- As₂TeSe₂ (P1): r²SCAN+D4 ΔEf -0.05 eV/atom
- Li₂BaMgN₂ (P4̄m2): DFT (r2SCAN) ΔEf -0.58 eV/atom